Calculated properties

4H-SiC (P63mc), S on C's site next to interstitial O, 4H polytype, charge +1, spin 1/2, on the quasi-cubic site of C, about C1 symmetry, nucleus: S with 4 Si at 2.17 to 2.30 Å, part of the defect, 5.59 Å from the atom with the most spin by DD-PBE0 on HSE06 geometries (remark: this charge is never the stable one) -> ³³S NQCC 6.84 MHz, net spin within the atom's Voronoi cell 0.001 electrons
diamond cubic elemental silicon (Fd3̄m), S_Si–Se_Si complex, charge +1, spin 1/2, about C3v symmetry, nucleus: S with 3 Si at 2.29 Å, part of the defect, 2.29 Å from the atom with the most spin by r2SCAN on HSE06 geometries (remark: probably depends on the cell's size; sensitive to the k-mesh) -> ³³S NQCC 29.7 MHz, net spin within the atom's Voronoi cell 0.019 electrons